Simulation summary

Q: What does PBE+D3(BJ) give for MgCuO2 [Amm2]?
A: The formation energy per atom is -1.50 eV atom⁻¹.